First-principles data

Compound  System  Method  Remark  Result
5-atom copper cluster on the (110) surface of molybdenum  energetically preferred flat adsorption geometry  r²SCAN+rVV10  -  d$_{min}$(Cu-Cu) in the cluster 2.50 Å; d$_{min}$(Mo_surf) 2.44 Å; overall charge state of the cluster from Bader charge analysis -1.14 e; Σm_Hirshfeld over the cluster atoms (spin only) 0.0 μ_B; adhesion energy relative to the free cluster frozen in its supported geometry (positive = bound) 12.11 eV
5-atom Cu cluster on bare hexagonal La2O3(0001)  energetically preferred flat adsorption geometry  r²SCAN+rVV10  -  d$_{min}$(Cu-Cu) in the cluster 2.34 Å; d$_{min}$(O_surf) 1.96 Å; overall charge state of the cluster from Bader charge analysis 0.04 e; Σm_Hirshfeld over the cluster atoms (spin only) 0.6 μ_B; adhesion energy relative to the free cluster frozen in its supported geometry (positive = bound) 4.38 eV
2-atom copper cluster on the (0001) surface of cobalt  energetically preferred flat adsorption geometry  RPBE  -  d$_{min}$(Cu-Cu) in the cluster 2.53 Å; d$_{min}$(Co_surf) 2.44 Å; overall charge state of the cluster from Bader charge analysis -0.03 e; Σm_Hirshfeld over the cluster atoms (spin only) 0.2 μ_B; adhesion energy relative to the free cluster frozen in its supported geometry (positive = bound) 3.37 eV
3-atom Cu cluster on Si(100)-(2×1):Cl with one Cl on each dimer atom  energetically preferred flat adsorption geometry  r²SCAN+rVV10  an atom lies within the surface; the flat form isn't level  d$_{min}$(Cu-Cu) in the cluster 2.36 Å; d$_{min}$(Si_surf) 2.40 Å; overall charge state of the cluster from Bader charge analysis 0.46 e; Σm_Hirshfeld over the cluster atoms (spin only) 0.0 μ_B; adhesion energy relative to the free cluster frozen in its supported geometry (positive = bound) 4.37 eV
Cu cluster of 6 atoms on the hydroxylated α-Al$_{2}$O$_{3}$(0001) surface, with 15.3 bridging OH per nm²  most stable structure that is 3D or stands on the surface  r²SCAN+rVV10  -  d$_{min}$(Cu-Cu) in the cluster 2.31 Å; d$_{min}$(O_surf) 2.00 Å; overall charge state of the cluster from Bader charge analysis 0.01 e; Σm_Hirshfeld over the cluster atoms (spin only) 0.0 μ_B; adhesion energy relative to the free cluster frozen in its supported geometry (positive = bound) 3.53 eV
3-atom copper cluster on the (111) surface of aluminum  energetically preferred flat adsorption geometry  r²SCAN+rVV10  -  d$_{min}$(Cu-Cu) in the cluster 2.44 Å; d$_{min}$(Al_surf) 2.41 Å; Σm_Hirshfeld over the cluster atoms (spin only) 0.0 μ_B; adhesion energy relative to the free cluster frozen in its supported geometry (positive = bound) 6.77 eV
a 4-atom Cu cluster on Ag(111)  lowest flat-lying form  r²SCAN+rVV10  -  d$_{min}$(Cu-Cu) in the cluster 2.41 Å; d$_{min}$(Ag_surf) 2.51 Å; overall charge state of the cluster from Bader charge analysis 0.13 e; Σm_Hirshfeld over the cluster atoms (spin only) 0.0 μ_B; adhesion energy relative to the free cluster frozen in its supported geometry (positive = bound) 6.07 eV
Cu_5 on bare β-Mo$_{2}$N-type tetragonal W$_{2}$N(001)  energetically preferred flat adsorption geometry  PBEsol  the surface is metastable, as it has a lower form  d$_{min}$(Cu-Cu) in the cluster 2.81 Å; d$_{min}$(N_surf) 1.99 Å; overall charge state of the cluster from Bader charge analysis -0.96 e; Σm_Hirshfeld over the cluster atoms (spin only) 0.0 μ_B; adhesion energy relative to the free cluster frozen in its supported geometry (positive = bound) 14.87 eV
a 6-atom Cu cluster on bare MgO(100)  lowest heaped or upright form  r²SCAN+rVV10  -  d$_{min}$(Cu-Cu) in the cluster 2.32 Å; d$_{min}$(O_surf) 2.01 Å; overall charge state of the cluster from Bader charge analysis -0.39 e; Σm_Hirshfeld over the cluster atoms (spin only) 0.0 μ_B; adhesion energy relative to the free cluster frozen in its supported geometry (positive = bound) 3.94 eV
3-atom Cu cluster on Ru(0001), with a full layer of H in fcc hollows  most stable structure that is 3D or stands on the surface  r²SCAN+rVV10  -  d$_{min}$(Cu-Cu) in the cluster 2.31 Å; d$_{min}$(H_surf) 1.88 Å; overall charge state of the cluster from Bader charge analysis 0.44 e; Σm_Hirshfeld over the cluster atoms (spin only) 0.0 μ_B; adhesion energy relative to the free cluster frozen in its supported geometry (positive = bound) 4.87 eV
a 2-atom Cu cluster on bare monoclinic HfO2(-111)  lowest flat-lying form  r²SCAN+rVV10  -  d$_{min}$(Cu-Cu) in the cluster 2.27 Å; d$_{min}$(O_surf) 1.97 Å; overall charge state of the cluster from Bader charge analysis 0.10 e; Σm_Hirshfeld over the cluster atoms (spin only) 0.0 μ_B; adhesion energy relative to the free cluster frozen in its supported geometry (positive = bound) 2.76 eV
2-atom Cu cluster on bare Si0.5Ge0.5(100), with buckled dimers (p(2×2))  most stable structure that is 3D or stands on the surface  r²SCAN+rVV10  an atom lies within the surface  d$_{min}$(Cu-Cu) in the cluster 2.53 Å; d$_{min}$(Si_surf) 2.33 Å; overall charge state of the cluster from Bader charge analysis 0.09 e; Σm_Hirshfeld over the cluster atoms (spin only) 0.0 μ_B; adhesion energy relative to the free cluster frozen in its supported geometry (positive = bound) 4.69 eV
Cu_4 cluster on the clean RuO$_{2}$(110) surface  energetically preferred flat adsorption geometry  PBEsol  the slab's magnetism may be an artefact  d$_{min}$(Cu-Cu) in the cluster 2.37 Å; d$_{min}$(O_surf) 1.90 Å; overall charge state of the cluster from Bader charge analysis 1.35 e; Σm_Hirshfeld over the cluster atoms (spin only) 0.0 μ_B; adhesion energy relative to the free cluster frozen in its supported geometry (positive = bound) 7.31 eV
Cu_3 cluster on α-cristobalite SiO$_{2}$(101) (4.9 Si-H/nm²)  energetically preferred flat adsorption geometry  r²SCAN+rVV10  the flat form may be barely stable, or a saddle  d$_{min}$(Cu-Cu) in the cluster 2.27 Å; d$_{min}$(H_surf) 1.63 Å; overall charge state of the cluster from Bader charge analysis -0.01 e; Σm_Hirshfeld over the cluster atoms (spin only) 0.8 μ_B; adhesion energy relative to the free cluster frozen in its supported geometry (positive = bound) 1.29 eV
6-atom Cu nanocluster on W(110) with O occupying threefold hollows in a (2×1) superstructure at 50% of a monolayer  energetically preferred flat adsorption geometry  r²SCAN+rVV10  -  d$_{min}$(Cu-Cu) in the cluster 2.29 Å; d$_{min}$(O_surf) 1.97 Å; overall charge state of the cluster from Bader charge analysis 0.72 e; Σm_Hirshfeld over the cluster atoms (spin only) 0.0 μ_B; adhesion energy relative to the free cluster frozen in its supported geometry (positive = bound) 8.86 eV
Cu_4 on clean rutile TiO$_{2}$(110)  energetically preferred flat adsorption geometry  r²SCAN+rVV10  depends on the slab's thickness  d$_{min}$(Cu-Cu) in the cluster 2.26 Å; d$_{min}$(O_surf) 1.91 Å; overall charge state of the cluster from Bader charge analysis 0.79 e; Σm_Hirshfeld over the cluster atoms (spin only) 0.0 μ_B; adhesion energy relative to the free cluster frozen in its supported geometry (positive = bound) 4.25 eV
6-atom copper cluster supported on monolayer PtSe$_{2}$ in the 1T phase  most stable structure that is 3D or stands on the surface  r²SCAN+rVV10  -  d$_{min}$(Cu-Cu) in the cluster 2.35 Å; d$_{min}$(Se_surf) 2.37 Å; overall charge state of the cluster from Bader charge analysis 0.74 e; Σm_Hirshfeld over the cluster atoms (spin only) 0.0 μ_B; adhesion energy relative to the free cluster frozen in its supported geometry (positive = bound) 4.42 eV
Cu_4 cluster on the clean TiC(100) surface  most stable structure that is 3D or stands on the surface  r²SCAN+rVV10  -  d$_{min}$(Cu-Cu) in the cluster 2.33 Å; d$_{min}$(C_surf) 1.87 Å; overall charge state of the cluster from Bader charge analysis 0.27 e; Σm_Hirshfeld over the cluster atoms (spin only) 0.0 μ_B; adhesion energy relative to the free cluster frozen in its supported geometry (positive = bound) 6.79 eV
Cu_3 on NH-terminated TiN(111), NH filling every site of the next N layer  most stable structure that is 3D or stands on the surface  r²SCAN+rVV10  an idealized termination  d$_{min}$(Cu-Cu) in the cluster 2.29 Å; d$_{min}$(N_surf) 1.93 Å; overall charge state of the cluster from Bader charge analysis 0.57 e; Σm_Hirshfeld over the cluster atoms (spin only) 0.0 μ_B; adhesion energy relative to the free cluster frozen in its supported geometry (positive = bound) 3.32 eV
Cu_2 cluster on the bare buckled-dimer Ge(100) surface in its p(2×2) cell  energetically preferred flat adsorption geometry  r²SCAN+rVV10  an atom lies within the surface  d$_{min}$(Cu-Cu) in the cluster 2.69 Å; d$_{min}$(Ge_surf) 2.40 Å; overall charge state of the cluster from Bader charge analysis 0.10 e; Σm_Hirshfeld over the cluster atoms (spin only) 0.0 μ_B; adhesion energy relative to the free cluster frozen in its supported geometry (positive = bound) 5.24 eV
Cu_6 cluster on uncovered β-Mo$_{2}$N(001)  most stable structure that is 3D or stands on the surface  PBEsol  the heaped form may be barely stable, or a saddle  d$_{min}$(Cu-Cu) in the cluster 2.32 Å; d$_{min}$(N_surf) 1.94 Å; overall charge state of the cluster from Bader charge analysis -0.38 e; Σm_Hirshfeld over the cluster atoms (spin only) 0.0 μ_B; adhesion energy relative to the free cluster frozen in its supported geometry (positive = bound) 9.66 eV
cluster of 5 Cu atoms on the bare monoclinic ZrO$_{2}$(-111) surface  most stable structure that is 3D or stands on the surface  r²SCAN+rVV10  -  d$_{min}$(Cu-Cu) in the cluster 2.25 Å; d$_{min}$(O_surf) 1.86 Å; overall charge state of the cluster from Bader charge analysis 0.19 e; Σm_Hirshfeld over the cluster atoms (spin only) 0.7 μ_B; adhesion energy relative to the free cluster frozen in its supported geometry (positive = bound) 5.12 eV
Cu_6 on θ-TaN(0001) terminated by 1 ML NH at the next N sites  most stable structure that is 3D or stands on the surface  PBEsol  an idealized termination  d$_{min}$(Cu-Cu) in the cluster 2.33 Å; d$_{min}$(N_surf) 2.02 Å; overall charge state of the cluster from Bader charge analysis 0.75 e; Σm_Hirshfeld over the cluster atoms (spin only) 0.0 μ_B; adhesion energy relative to the free cluster frozen in its supported geometry (positive = bound) 2.95 eV
a 4-atom Cu cluster on Cu(111)  lowest flat-lying form  r²SCAN+rVV10  -  d$_{min}$(Cu-Cu) in the cluster 2.43 Å; d$_{min}$(Cu_surf) 2.38 Å; overall charge state of the cluster from Bader charge analysis 0.04 e; Σm_Hirshfeld over the cluster atoms (spin only) 0.0 μ_B; adhesion energy relative to the free cluster frozen in its supported geometry (positive = bound) 7.45 eV